initially bare hexagonal La2O3(0001), after replacing 7.5 O per nm² by 2 F each, 1.20 nm² cell
functional: r2SCAN+rVV10
remark: a rebuilt layer, which a real surface needn't reach
mean Bader atomic charge q_B of added F bonded to 4 neighboring La, one or more of them over 0.6 Å higher than the F: -0.83 e
average F-La bond length for added F bonded to 4 La (at least one of them more than 0.6 Å above the F): 2.484 angstrom

a-InGaZnO4 (6.9 OH/nm²), reaction OH* + NH3 → NH2* + H2O (surface group's replacement), periodic cell with a 1.16 nm² cross section
functional: HSE06-D3(BJ)//r2SCAN+rVV10
remark: not checked against measurements; one patch of a glass that a learned potential made
initial-state adsorption energy ΔE_ads (negative if energetically favourable): -0.95 eV
reaction energy from separated reactants to separated products: 0.25 eV
net energy change for adsorption plus surface reaction, starting from separated reactants and excluding product desorption: -0.75 eV
gaseous product desorption energy: 1.00 eV

α-cristobalite SiO2(101) with 4.9 single silanols per nm², C atom (in C6H15O6Si; bonded to 3 H and C; one of 3 alike) of the adsorbed product of the step O-Si(OEt)3* + O3 → O-Si(OEt)2(OCHMe-OOOH)* (earlier: Si(OEt)4 binds at O-H and loses OEt as EtOH), coverage 0.61 per nm²
functional: HSE06 ΔSCF on r2SCAN+rVV10 geometries
remark: not checked against measurements; the product may have lower forms
C 1s chemical shift with respect to C bonded to 3 H and C in tetraethoxysilane vapor: 0.32 eV

GaN (gallium(III) nitride), complex of a Be interstitial defect and Li at the Ga position, total spin moment of 1 μB in the +1 charge state and 0 μB in the 0 charge state
functional: HSE06
remark: it has rearranged away from the named sites; the same atoms are lower as another defect; from an extrapolated curve; such values missed their lab check
reorganisation energy λ for q = +1, starting at the q = 0 equilibrium geometry: 0.52 eV
S (q = +1, from the q = 0 geometry): 13

F on O's site in a stack of amorphous SiO2 between TaN(001) electrodes with 4.0 more O per nm², 9.2 Å from the electrode's outer plane at interface 1, in the amorphous SiO2, at a site bonded to 2 Si, 8.0×10¹³ per cm²
functional: r2SCAN
remark: one site in one model
q at E_F of the electrode: 1 e
number of electrons donated to the metal gate by the defect, Bader partitioning: 0.43
Bader partial charge of F: -0.90 e
d(F–Si), shortest bond of the F atom: 1.710 angstrom

gaseous HfO, name: hafnium monoxide
functional: CCSD(T)//ωB97X-D3(BJ)
remark: includes a large, rough spin-orbit shift
EA_ad: 0.58 eV

2-atom Mn cluster on the bare MgO(100) surface, lowest-energy structure found, unreacted with the surface
functional: rev-vdW-DF2
remark: the same calculation in r2SCAN+rVV10 missed its lab check
average adatom–adatom binding energy per atom of the cluster, isolated-adatom reference (positive = attractive): 0.29 eV
ΔE for detaching one adatom to infinite separation on the surface: 0.57 eV
binding energy per atom relative to free atoms (positive = bound): 1.15 eV

single Ir atom adsorbed on monolayer 1T-PtSe2
functional: r2SCAN+rVV10
remark: this method missed its lab check on barriers; the adatom is metastable, as it's lower once it enters or rearranges the surface; it may sink or react before it hops
minimum activation energy for surface diffusion by hopping: 1.221 eV

SiI2OC(CH3)(CHC(CH3)(O))* → acac* + SiI2* on Co/Si-terminated CoSi2(110), acac: acetylacetonate
functional: rev-vdW-DF2
remark: not checked against measurements; an adsorbate has partly split
reaction energy for separately adsorbed reactants and products: 0.04 eV

ZnO (zinc(II) oxide), C at the O position, total spin moment of 0 μB in the +4 charge state and 1 μB in the +3 charge state
functional: r2SCAN
remark: the same atoms are lower as another defect; one charge is never the lowest (negative U); an unsure charge correction; this method missed its lab check
E(+4/+3) - E_VBM: 0.33 eV
E_CBM - E(+4/+3): 0.93 eV

antiparallel heterostructure with CdI2-type ZnBr2 as the upper layer and HfSe2 as the lower layer, AbC BaC stacked, bottom-up stacking notation, uppercase anions, strained into a commensurate 1×1 cell
functional: LDA
remark: not checked against measurements
VB edge position relative to E_vac on the upper side: -5.470 eV
conduction band minimum relative to the top vacuum level: -5.228 eV

In at the Σ13 (431)[-111] symmetric tilt grain boundary in fcc Cu, one solute atom per 0.98 nm²
functional: r2SCAN
remark: not checked against measurements
segregation energy to the free surface, referenced to a substitutional solute in bulk Cu, without solute migration to another surface site after cleavage (negative favours segregation): -1.23 eV